Q: What does HISS give for an O vacancy near the interface of SiO₂ on both polar faces of 4H-SiC (2.5 Å into the amorphous SiO2 from interface 2, the C face, (000-1), of 4H-SiC against SiO2, at a site bonded to 2 Si) (remark: one site in one model; the same calculation in HSE06 missed its lab check)?
A: The +2/0 CTL referenced to the 4H-SiC VBM is 0.74 eV.